Relaxed structures from a DFT study of an ordered monolayer of the phosphonic acid C10H6F17O3P (R-PO(OH)2 → RPO3H* + H*, R = 1H,1H,2H,2H-perfluorodecyl, H* on a surface anion) on bare tetragonal SrTiO3(001), SrO-ended

They can include metastable forms, forms that only their symmetry keeps from distorting, and reference structures, such as a clean host or a free molecule. Many lattices were held, and may come from another functional. Learned potentials proposed many of the starting structures, and made any amorphous part.

A slab (20 C, 34 F, 12 H, 48 O, 2 P, 18 Sr and 12 Ti atoms), relaxed in rev-vdW-DF2 with the first 30 atoms held:
146
Lattice="-5.5023 11.0046 0 -5.5023 -5.5023 0 0 0 42" pbc="T T F"
O -5.509 0.001 1
O -0.007 0.001 1
O -8.251 2.752 1
O -2.748 2.752 1
O -5.509 5.503 1
O -8.251 8.255 1
Sr -5.506 -2.748 1.193
Sr -8.254 0.002 1.193
Sr -2.751 0.002 1.193
Sr -5.506 2.754 1.193
Sr -8.254 5.505 1.193
Sr -5.506 8.256 1.193
O -4.192 -4.062 2.95
Ti -2.753 -2.749 2.918
Ti -5.504 0.002 2.918
Ti -0.002 0.002 2.918
O -4.192 1.441 2.95
Ti -8.255 2.753 2.918
Ti -2.753 2.753 2.918
Ti -5.504 5.505 2.918
O -4.192 6.943 2.95
O -6.817 -1.438 2.958
O -4.065 -1.311 2.951
O -6.943 1.313 2.957
O -1.441 1.313 2.957
O -6.817 4.064 2.958
O -9.568 4.192 2.951
O -4.065 4.192 2.951
O -6.943 6.816 2.957
O -6.817 9.567 2.958
O -5.397 -0.02 4.902
O -2.821 2.744 4.907
O -8.402 2.783 4.943
Sr -2.722 5.427 4.932
Sr -5.544 -2.78 4.957
O -2.773 -2.755 5.003
Sr -2.765 0.053 4.976
Sr -5.446 2.69 4.981
O -10.941 5.48 4.957
Sr -8.31 5.494 5.01
O -5.455 5.611 4.982
Sr -5.5 8.311 4.99
O -7.014 1.264 6.676
O -6.748 -1.51 6.753
O -1.505 1.268 6.847
Ti -8.23 2.737 6.837
O -6.785 4.058 6.752
Ti -2.746 -2.724 6.873
O -4.024 4.28 6.943
Ti -5.524 5.49 6.863
O -4.222 -3.991 7.031
Ti -5.53 0.028 6.952
O -4.236 1.494 7.009
Ti -2.732 2.804 6.984
O -6.997 6.779 7.037
O -6.775 9.51 6.96
Ti -5.529 -5.446 7.055
O -3.981 -1.28 7.11
O -9.503 4.216 7.117
O -4.257 6.993 7.147
O -5.801 0.005 8.748
O -7.773 2.591 8.79
O -2.611 2.857 8.846
Sr -5.559 -2.593 8.884
Sr -8.253 0.054 8.887
Sr -2.752 0.148 8.869
O -0.149 0.097 8.91
Sr -8.315 5.536 8.933
Sr -5.501 8.377 8.894
Sr -5.331 2.61 9.078
O -5.743 5.174 9.063
O -8.04 8.097 9.196
H -8.259 3.039 9.533
H -5.355 5.686 9.814
H -2.985 -2.471 9.96
O -9.198 3.713 10.682
O -4.244 6.776 10.668
O -4.263 -1.435 10.821
O -4.203 1.118 10.756
P -4.719 -0.13 11.491
P -8.993 2.377 11.473
O -6.294 -0.159 11.655
H -6.798 0.765 11.726
O -7.51 2.051 11.684
H -3.962 2.147 12.821
F -8.417 5.284 13.029
H -5.3 8.458 12.972
H -2.95 -0.245 13.089
C -4.3 8.013 13.096
C -4.02 0.012 13.169
H -4.454 6.972 13.429
C -4.189 1.461 13.654
H -4.495 -0.714 13.848
H -5.225 1.659 13.969
F -2.643 4.015 14.049
H -7.93 2.949 14.115
C -9.069 4.749 14.128
F -10.384 5.171 14.063
C -8.991 3.237 14.175
F -1.962 1.488 14.509
F -7.196 7.289 14.631
C -3.269 1.838 14.791
F -3.885 -3.473 14.869
C -3.284 3.373 15.079
F -4.59 3.796 15.099
H -9.36 2.942 15.169
C -8.421 5.39 15.39
C -8.277 6.948 15.402
F -7.161 4.867 15.527
F -6.633 0.083 15.845
F -2.363 -1.323 15.867
F -3.303 6.052 15.913
F -3.617 1.19 15.964
C -2.625 3.811 16.427
C -7.801 -0.159 16.514
F -9.165 5.018 16.482
F -6.961 -2.375 16.61
F -6.024 8.731 16.67
C -8.065 7.52 16.853
C -7.364 8.918 16.878
F -7.235 2.51 17.043
F -0.817 0.492 17.303
F -3.487 3.505 17.442
F -3.783 -3.376 17.457
F -7.291 6.652 17.569
C -7.659 0.356 17.992
F -5.55 1.464 18.041
C -6.887 1.717 18.102
C -2.058 -1.321 18.237
F -3.308 -0.772 18.249
C -0.998 -0.192 18.468
F -3.41 6.02 18.511
F -6.989 -0.577 18.729
F -6 4.437 18.651
F -5.321 10.236 18.842
F -2.437 1.589 19.216
F -8.426 3.077 19.315
F -7.464 8.792 19.268
C -7.192 2.507 19.417
C -1.375 0.843 19.576
C -6.171 3.648 19.733
F -5.823 -3.837 19.778
F -4.977 3.144 20.108
F -7.185 1.64 20.475
F -1.659 0.204 20.737
F -6.656 4.399 20.749

A slab (10 C, 17 F, 6 H, 31 O, 1 P, 12 Sr and 8 Ti atoms), relaxed in rev-vdW-DF2 with the first 20 atoms held:
85
Lattice="5.5023 0 0 0 11.0046 0 0 0 42" pbc="T T F"
O 5.495 0.001 1
O 2.754 2.752 1
O 5.495 5.503 1
O 2.754 8.255 1
Sr 2.751 0.003 1.193
Sr 5.499 2.754 1.193
Sr 2.751 5.505 1.193
Sr 5.499 8.256 1.193
Ti 5.501 0.002 2.918
O 1.31 1.441 2.95
Ti 2.749 2.753 2.918
Ti 5.501 5.505 2.918
O 1.31 6.943 2.95
Ti 2.749 8.256 2.918
O 4.061 1.313 2.957
O 4.188 4.064 2.958
O 1.437 4.192 2.951
O 4.061 6.816 2.957
O 4.188 9.567 2.958
O 1.437 9.694 2.951
O 0.059 0.059 4.902
O 2.714 8.164 4.916
Sr 0.009 2.705 4.962
O 2.681 2.8 4.999
O 0.027 5.468 4.978
Sr 2.765 5.572 4.981
Sr 0.008 8.312 4.991
Sr 2.737 10.969 4.987
O 4.018 9.698 6.711
Ti 0.025 5.507 6.824
O 4.254 1.563 6.852
Ti 2.76 2.728 6.893
O 1.265 9.491 6.916
O 4.005 4.28 7.009
O 1.488 6.72 6.996
O 4.275 6.949 6.985
Ti 2.8 8.307 7.01
Ti 0.008 10.98 6.968
O 1.53 1.283 7.107
O 1.23 4.012 7.08
O 5.219 10.874 8.709
Sr 5.456 2.615 8.849
Sr 2.795 5.584 8.792
O 2.845 8.271 8.886
Sr 0.108 8.379 9.015
O 2.956 3.008 9.093
O 0.063 5.677 9.321
Sr 2.776 10.839 9.315
H 2.534 2.523 9.842
H 0.017 5.389 10.254
O 1.217 1.38 10.54
O 0.855 9.924 10.995
O 4.337 0.595 11.157
P 0.339 0.344 11.332
F 3.896 6.619 11.746
F 3.317 3.908 12.01
F 0.597 3.47 12.24
F 1.498 5.988 12.277
H 2.675 1.528 12.547
F 4.254 8.826 12.824
C 0.725 0.701 13.104
C 3.635 6.554 13.099
C 2.663 4.115 13.209
C 1.884 1.692 13.3
C 1.451 3.141 13.283
C 2.369 5.646 13.288
F 2.189 8.424 13.515
H 5.309 1.066 13.591
C 3.493 8.035 13.624
H 0.991 10.754 13.587
F 4.716 5.994 13.702
F 3.503 3.792 14.237
H 2.34 1.558 14.293
F 0.757 3.447 14.446
F 1.797 5.928 14.489
F 3.445 10.555 14.835
C 3.994 8.245 15.104
F 5.356 8.318 15.088
C 3.433 9.548 15.759
F 3.627 7.19 15.888
F 2.151 9.314 16.148
F 5.369 10.66 16.646
C 4.219 10.061 17.01
F 3.454 10.967 17.662
F 4.496 9.04 17.854

A slab (10 C, 17 F, 6 H, 31 O, 1 P, 12 Sr and 8 Ti atoms), relaxed in rev-vdW-DF2 with the first 20 atoms held:
85
Lattice="5.5023 0 0 0 11.0046 0 0 0 42" pbc="T T F"
O 5.495 0.001 1
O 2.754 2.752 1
O 5.495 5.503 1
O 2.754 8.255 1
Sr 2.751 0.003 1.193
Sr 5.499 2.754 1.193
Sr 2.751 5.505 1.193
Sr 5.499 8.256 1.193
Ti 5.501 0.002 2.918
O 1.31 1.441 2.95
Ti 2.749 2.753 2.918
Ti 5.501 5.505 2.918
O 1.31 6.943 2.95
Ti 2.749 8.256 2.918
O 4.061 1.313 2.957
O 4.188 4.064 2.958
O 1.437 4.192 2.951
O 4.061 6.816 2.957
O 4.188 9.567 2.958
O 1.437 9.694 2.951
O 0.01 5.522 4.949
O 0.05 11.003 4.913
Sr 2.761 0.033 4.973
O 2.705 2.747 4.967
Sr 0.006 2.806 4.962
Sr 2.748 5.5 4.986
Sr 0.002 8.234 4.989
O 2.716 8.189 4.954
Ti 2.773 8.28 6.813
O 3.959 9.721 6.807
O 4.295 1.578 6.856
Ti 2.772 2.75 6.861
O 3.958 4.278 6.941
Ti 0.03 0.016 6.958
O 1.237 3.952 6.965
O 1.544 6.734 7.008
O 4.249 7.028 7.031
O 1.256 9.435 6.984
O 1.579 1.233 7.081
Ti 0.031 5.512 7.071
O 5.26 10.887 8.692
Sr 2.816 5.532 8.846
Sr 5.497 2.702 8.872
O 0.029 5.452 8.923
Sr 0.027 8.36 8.944
O 2.947 2.955 9.084
Sr 2.817 10.952 9.117
O 2.918 8.152 9.245
H 2.527 2.505 9.854
H 2.548 8.495 10.091
O 1.21 1.312 10.515
O 1.086 9.806 10.819
O 4.421 0.247 11.166
P 0.445 0.16 11.265
F 4.279 6.131 11.587
F 3.543 3.426 11.947
F 1.871 5.571 12.082
F 0.759 3.188 12.416
H 2.855 1.164 12.516
F 4.706 8.36 12.599
C 3.997 6.127 12.936
C 0.868 0.415 13.043
C 2.703 5.261 13.14
C 2.948 3.721 13.155
F 2.599 8.06 13.201
C 2.076 1.332 13.28
C 1.707 2.799 13.342
C 3.88 7.628 13.397
H 1.081 10.43 13.477
H 5.476 0.807 13.552
F 5.057 5.577 13.578
F 3.818 3.422 14.166
H 2.533 1.126 14.26
F 2.1 5.629 14.301
F 3.806 10.178 14.523
F 1.162 3.102 14.585
F 0.188 7.941 14.915
C 4.327 7.881 14.89
C 3.755 9.206 15.481
F 3.928 6.853 15.693
F 2.458 8.993 15.831
F 0.174 10.319 16.402
C 4.5 9.756 16.742
F 3.726 10.701 17.325
F 4.723 8.765 17.637
